{"compound": "PtVSi (10-10)", "space_group": "P63/mmc", "system": "3.6 Å slab", "method": "PBEsol", "density of states within about 0.2 eV of the Fermi level [states/eV per atom]": 1.093, "largest spin moment on one atom [μB]": 0.000}
{"compound": "InAlAsSb", "space_group": "P3m1", "system": "Te-for-Sb substitution (Te_Sb), 1/9 substitution", "method": "LDA", "lattice constant a [Å]": 4.263, "lattice constant c [Å]": 7.091, "mean distance from the doped site to its 4 nearest neighbours [Å]": 2.793, "change in volume per atom [%]": 0.203}
{"compound": "TiWC2 (11-20)", "space_group": "R-3m", "system": "4.5 Å slab", "method": "revPBE", "work function [eV]": 4.09}
{"compound": "NiCuAl2", "space_group": "P4/mmm", "method": "PW91", "density of states within about 0.4 eV of the Fermi level [states/eV per atom]": 0.245}
{"compound": "ZnSiPAs", "space_group": "R3m", "system": "Bi-for-Zn substitution (Bi_Zn), 1/7 substitution", "method": "LDA", "density of states within about 0.4 eV of the Fermi level [states/eV per atom]": 0.322}
{"compound": "CaCo2P2 (100)", "space_group": "I4/mmm", "system": "7.6 Å slab", "method": "LDA", "work function [eV]": 4.30}
{"compound": "MoSeTe", "space_group": "P-6m2", "method": "SCAN", "theoretical widest gap near the Fermi level [eV]": 0.526, "theoretical gap between filled and empty levels [eV]": 0.526}
{"compound": "In4Te2SeS", "space_group": "Cm", "system": "sheet, 2 layers", "method": "r2SCAN+D3(BJ)", "mean electron mass [m_e]": 0.19}